Simulation summary

## acac transfer from adsorbed Al(acac)(CH3) to the Al/Ir-terminated IrAl(110) surface to leave adsorbed Al(CH3), acac: acetylacetonate
rev-vdW-DF2 results
remark: this method missed its lab check; the saddle has no imaginary mode on a rigid slab; the surface itself rearranges; DFT didn't follow the whole path
activation barrier from the adsorbed reactant: 1.33 eV